| Formula | Space group | Theory | Atomic volume [A^3/atom] |
|---|---|---|---|
| BaO5Ra2Ti | P4/mmm, no. 123 | r2SCAN meta-GGA | 17.5 |